When the band of the rock of CH3 bonded to Al (the lower in wavenumber of 2 such; one mode per cell) at the reacting site after the step AlHMe2 → AlMe2* + H* on bare Mo(110) (1.1 nm² cell) is calculated with PBEsol (remark: such values missed their lab check in r2SCAN+rVV10; the product may have lower forms), the ν̃_harm is 593 cm-1.